TASK run on zinc-blende Si0.5Ge0.5 (F-43m), at 4.5 GPa finished: calculated band gap = 1.02 eV [experiment: Si0.5Ge0.5 (alloy, amorphous): optical gap = 1.43 eV (film, hydrogenated a-Si,Ge:H, about 50 at.% Ge, magnetron sputtered, Tauc plot)]
PBEsol run on Sr2InO3H (I4mm) finished: calculated band gap = 2.61 eV